First-principles data

crystal; space group; case; experiment; functional; result
Rb3TaO8; I-42m, #121; -; a = 7.06, c = 8.07 Å (K3CrO8 type); DFT-PBEsol; "volumetric mass density 4.750 g/cc; mean nearest-neighbour (NN) spacing 1.866 Å; lattice parameter a 7.051 Å; length of lattice vector c 7.950 Å; mean first-shell distance at the Rb site 2.838 Å"
wurtzite SnC; -; biaxially strained by -0.75% in the (0001) plane; -; optB88-vdW; "hole effective mass (harmonic mean over directions) 0.172 m_0; strain-induced change in total energy 1.669 meV atom⁻¹; mean in-plane stress σ∥ (positive = tensile) -2.142 GPa"
PdRuCo8; P2/m, #10; biaxially strained by -2% in the (010) plane; -; DFT-r2SCAN; net spin moment 1.57 μB/atom
AgSn2; P6/mmm, #191; -; -; WC; "density of electronic states g(E) within roughly 0.2 eV on either side of the Fermi level 0.454 states/eV per atom; Fermi-surface average of vF 9.145 10⁵ m/s"